| compound | space group | system | method | remark | magnetic moment (q = +4) [Bohr magnetons] |
|---|---|---|---|---|---|
| β-Ga2O3 | C2/m | nitrogen substituting for oxygen neighboring the gallium self-interstitial (N_O–Ga_i) | HSE06 | N_O–Ga_i(+4) may not be converged | 0 |